Simulation summary

According to r²SCAN, an O atom (bonded to 1 In, 1 Ga and 2 Zn at 1.83 to 2.32 Å) in glassy InGaZnO₄ (quenched sample no. 4, free of defects) (remark: such values missed their lab check; a learned potential made the glass) has a ¹⁷O NMR quadrupolar coupling parameter C_Q of -2.79 MHz and a quadrupolar asymmetry parameter η_Q of 0.87.